First-principles data

## CuAl2-type Fe2B, C at the B position, sublattice concentration 1/8
r2SCAN+rVV10 results
substitutional energy: 1.78 eV

## LuCuO2 (space group R-3m)
r2SCAN+rVV10 results
E_f: -2.61 eV/atom

## RbHS(11-20) surface (space group R3m), film thickness 12.9 Å
HSE06 results
VBM depth below vacuum: 5.29 eV

## intermetallic Ta2W5(0001) surface (space group R-3m), film thickness 12.9 Å
rMS-RPBEl results
vacuum work function: 4.03 eV

## Li2OsCl6 (space group R-3), sheet, 2 layers
TM results
vacuum work function: 6.13 eV

## HgCuAgGeTe4 (space group I-4), neutral Ag vacancy, supercell size: 32 atoms, reference: pure elements
PBEsol results
formation enthalpy: 0.40 eV

## Mg5Zn3O8 (space group I4/mmm), Cu substituting for Mg (site 2 of 2), 1 in 10
r²SCAN results
unit-cell parameter a: 5.997 Å
c-axis lattice parameter: 8.442 Å
doped-site bond distance d_avg, averaged over the 6 nearest neighbours: 2.119 Å
relative change in mean atomic volume: 0.260 %

## intermetallic Sc3PdAg2 (space group P4/mmm)
r²SCAN results
E_f: -0.50 eV/atom

## GaO (gallium oxide) (space group Immm), (010) face, film thickness 9.9 Å
OFR2 results
VBM depth below vacuum: 5.21 eV

## intermetallic TaRhAl2 (space group P4/mmm), Ti at the Ta position, sublattice concentration 1/8
HSE12 results
density of electronic states g(E) within roughly 0.4 eV on either side of the Fermi level: 0.215 states/eV per atom

## Mg3TiRh4 (space group R-3m), (11-20) surface, 6.5 Å film
r2SCAN+D3(BJ) results
remark: doubtful: it includes the strain energy of another functional's geometry
γ_surf: 2.23 J/m^2

## intermetallic PdNi6 (space group I4/mmm), Au at the Pd position, sublattice concentration 1/5
PBEsol results
substitutional energy: 0.28 eV

## beta-MoZnO4, As at the O position (2-fold site), sublattice concentration 1/16
PBEsol+DMFT results
largest long-lived d-shell local moment in the paramagnetic state: 0.848 μB
max. d-shell μ_inst: 1.692 μB

## CaLaFe2O6 (calcium lanthanum iron oxide) (space group R32), neutral Fe vacancy, supercell of 40 atoms
PBEsol+DMFT results
largest long-lived d-shell local moment in the paramagnetic state: 4.097 μB
max. d-shell μ_inst: 4.210 μB

## intermetallic LaAuAl(100) surface (space group Imm2), film thickness 9.2 Å
HSE06 results
remark: doubtful: it includes the strain energy of another functional's geometry
γ_surf: 1.25 J/m^2

## LuBiO3 (lutetium bismuth oxide) (space group Pnma), (100) face, film thickness 12.2 Å
HSE06 results
calculated VBM–CBM gap: 3.35 eV

## chalcopyrite SnCdP2, Bi at the Cd position, sublattice concentration 1/8
HSE06 results
calculated max. energy gap near EF: 0.303 eV
calculated energy of the lowest unoccupied state relative to the highest occupied state: 0.000 eV
experimental value: undoped SnCdP2 (chalcopyrite, I-42d): band gap = 1.17 eV

## AlCr4GeC2(11-20) surface (space group P-6m2), film thickness 4.3 Å
r²SCAN results
net spin moment: 1.24 Bohr magnetons per atom

## NbSe2 (space group Cm), As substituting for Se (site 2 of 2), 1 in 24
PET-MAD-S 1.6 (machine-learned potential) results
remark: doubtful: it includes the strain energy of another functional's geometry
substitutional energy: 1.56 eV

## HfPdSi (hafnium palladium silicide) (space group P-62m), (10-10) face, film thickness 13.2 Å
HSE06 results
vacuum work function: 4.24 eV

## Zr2Hf3C3N2 (space group P1), neutral Hf antisite on the Zr site (site 1 of 2), supercell of 30 atoms
HSE12s results
density of electronic states g(E) within roughly 0.4 eV on either side of the Fermi level: 0.182 states/eV per atom

## intermetallic YZnGa5 (space group P4/mmm), neutral Ga vacancy (11-fold site), supercell size: 28 atoms, reference: pure elements
r²SCAN results
formation enthalpy: 0.29 eV

## Sc4Si3 (scandium silicide) (space group I-43d)
r²SCAN results
unit-cell parameter a: 8.189 Å

## LaIrO5 (lanthanum iridium oxide) (space group C2/c)
r²SCAN results
E_f: -1.64 eV/atom